According to LDA, Cl substituting for S in Ga2SeS [P63mc] (under -1.5% of biaxial strain in the (0001) plane, 25% Cl) has a calculated gap between the highest occupied and lowest unoccupied levels of 0.000 eV.